scheelite-type zirconium orthosilicate, $\mathrm{Sb_{Si}}$ center, 1 out of 8 | r2SCAN meta-GGA | calculated widest gap near the Fermi level: 2.650 eV | calculated gap between filled and empty levels: 0.457 eV; vs experiment: undoped ZrSiO4 (phase not stated): band gap = 6.5 eV (approximate)
ZrTiPt$_{2}$Si$_{2}$ (#115), $\mathrm{Ge_{Si}}$ center (site 2 of 2), 1 out of 8 | r2SCAN meta-GGA | calculated widest gap near the Fermi level: 1.212 eV | calculated gap between filled and empty levels: 1.212 eV